DFT results

formula  space group  case  functional  remark  E_surf [J m-2]
rock salt lithium hydride(110) slab  -  5.6 Å film  LAK  doubtful: it includes the strain energy of another functional's geometry  0.7
Bi₄SeTe₂(112̄0) slab  R3̄m, No. 166  8.8 Å film  GGA-PBE  doubtful: it includes the strain energy of another functional's geometry  0.5